1. Cu3AlS4 (I-42m), (110) surface: DFT (r2SCAN) surface energy 0.60 J/m²
2. HfTi2Nb4 (R-3m, #166): DFT (r2SCAN) density 8.34 g/cm³, energy above competing phases 58 meV/atom, cohesive energy 5.86 eV/atom, states at Fermi level 1.26 per eV per atom
3. Tl2GeTa2O4(BO4)(AsO4) (P212121, #19): DFT (r2SCAN) net moment 0.00 μB per atom
4. Co5GaB2 (I4/mcm, #140): r2SCAN, with independent particles film's extinction coefficient k at 193 nm 1.75, film's refractive index n at 193 nm 2.08, thickness for an optical density of 3 at 193 nm 60 nm
5. CsNi2CoO6 (P-31m, #162): r2SCAN+U volume 14.3 Å³ per atom
6. SrBrF3 (P-6m2): PBE0 static permittivity 15.4
7. CaYTa2O3N3 (R3, #146): HSE06, of the electrons alone, at long wavelengths birefringence 0.282, refractive index 2.519
8. C15 Laves phase BaPd2 (Fd-3m, #227): DFT (r2SCAN) energy of formation -0.65 eV per atom
9. BaSr3Ti4O12 (P4/mmm): BSE on r2SCAN linear dichroism of the O K edge 1.31 Mb, depth of the O K edge's first peak under the conduction band by the Bethe-Salpeter equation 0.2 eV
10. Si7C8P (F-43m, #216): DFT (r2SCAN) least plasma energy over polarisations 4.04 eV, ratio of the second-greatest to the greatest of the three principal plasma energies 1, share of sunlight that a flat surface absorbs 62 %, transmittance of daylight through a film 10 nm thick 87 %, plasmonic quality −ε1/ε2 at 633 nm 0.00, reflectance at 633 nm 13 %
11. La3BiO3 (C2/c, #15): DFT (r2SCAN) net moment 0.00 μB per atom
12. Ba2MgMoO6 (Fm-3m): r2SCAN+U, of the electrons alone, at long wavelengths birefringence 0.000, refractive index 2.120